formula & theory & remark & seg. energy (ref. like site at depth 4.3 Å, negative favors this site) [eV] \\
\hline
Ag in place of one Ni atom 1.4 Å below the Al-terminated NiAl(100) surface & BEEF-vdW on rescaled rev-vdW-DF2 geometries & the same calculation in rev-vdW-DF2 missed its lab check on pure metals; metastable, as a structure with a displaced host atom lies lower; reference state: run without spin, though it may be magnetic & -0.18 \\